crystal; case; functional; shortest molybdenum-iridium distance [Å]; q_Bader(Mo solute) [e]; segregation-induced normal expansion of the grain boundary, relative to the undecorated boundary [Å]
Mo solute at the Ir Σ5(210)[001] STGB (fcc); occupying Ir lattice sites, 6.05 solutes per nm²; r²SCAN; 2.59; 1.21; 0.02